Compound; Symmetry; Functional; Optical dielectric constant (real part, 633 nm); Imaginary part of the relative permittivity at 633 nm
Ga₇ZnLa₂; P4̄m2, no. 115; r2SCAN meta-GGA; -5.0; 28
AuAgPd; I4mm, no. 107; r2SCAN meta-GGA; -7.9; 16